[r2SCAN+rVV10] β-Si3N4(0001) with 6.0 × 10¹⁴ Si-H and 6.0 × 10¹⁴ NH cm⁻², etch step (*N)2(*NH)SiH + HCl(g) → (*N)(*NH)SiHCl + *NH (HCl breaking the Si-N back bond (to *N)), simulation box with 1.50 nm² in-plane area (remark: charges from the smooth valence density): net atomic charge of the reacting Si in the TS from Bader analysis = 2.88 e, net atomic charge of the reacting N in the TS from Bader analysis = -1.96 e, net atomic charge of the reacting Cl in the TS from Bader analysis = -0.78 e, net atomic charge of the reacting H in the TS from Bader analysis = 0.43 e